Computed values

formula & system & theory & remark & surface excess stress per side of the slab, parallel to the 6.73 Å cell axis (negative if compressive) [N/m] & surface excess stress per side of the slab, at right angles to the 6.73 Å cell axis (negative if compressive) [N/m] & absolute in-plane excess shear stress per surface parallel to the 6.73 Å cell edge [N/m] \\
\hline
freestanding HfO$_2$ thin film with (111) surfaces and 5 cation layers derived from the cubic P$\bar{4}$3m structure & at -6% biaxial strain, bare, held to its symmetry & r²SCAN+rVV10 & not checked against measurements; includes the effect of the field from its faces' net charge; keeps its phase only while its symmetry is held & 1.69 & 1.68 & 0.02 \\